DFT results

[PBEsol] ReIr3 (P6_3/mmc, hexagonal): density = 22.45 g/cm³, mean distance to the nearest neighbour = 2.687 Å, lattice constant a = 5.471 Å, lattice constant c = 4.353 Å, mean distance from the Re site to its 12 nearest neighbours = 2.711 Å
[r2SCAN] Ti3NbSi2 (Cmme, orthorhombic): density = 5.178 g/cm³, mean distance to the nearest neighbour = 2.582 Å, lattice constant a = 4.980 Å, lattice constant b = 8.668 Å, lattice constant c = 8.697 Å